DFT results

With DFT-r2SCAN, we obtain for BeCdHgSe3 in Cm a ΔHf of -0.60 eV atom⁻¹.
With DFT-PBEsol, we obtain for MnNbCo4 in F-43m a ΔHf of -0.12 eV atom⁻¹.